First-principles data

Compound & System & Method & Remark & Log10 of the net rate per site in s⁻¹, ignoring competing reactions (150 °C) & Log10 of the net rate per site in s⁻¹, ignoring competing reactions (250 °C) & Log10 of the net rate per site in s⁻¹, ignoring competing reactions (350 °C) & Log10 of the net rate per site in s⁻¹, ignoring competing reactions (450 °C) \\
\hline
amorphous SiO2 with 4.1 OH per nm², carrying the product of O-H* + Ru(dmpd)2 → O-Ru(dmpd)* + Hdmpd & reaction Ru(dmpd)* + H2 → RuH* + Hdmpd, 1.45 nm² periodic slab, gas held at 10 Pa & transition-state theory on optB88-vdW//r2SCAN+rVV10 & not checked against measurements; a spin crossing wasn't calculated; one patch of a glass that a learned potential made; the precursor's own reaction is doubtful; the product can fall back, so it assumes a further step that takes 1 s; the slab has a lower form & -9.3 & -9.6 & -9.8 & -9.7 \\